First-principles data

PBEsol run on TiO2(B) [C2/m], -3% uniaxial strain parallel to [010] finished: energy relative to the unstrained cell = 8.519 meV/atom, uniaxial stress, positive in tension = -7.278 GPa